DFT results

According to rSCAN, Zn3Mg3SSe5 (Cm, #8) (+1.5% biaxial strain in the (001) plane) has a calculated smallest direct gap of 2.096 eV.
At the MACE-MPA-0+D3(BJ) (machine-learned potential) level, zirconium diselenide (P-3m1, #164) shows a bulk modulus of 30 GPa.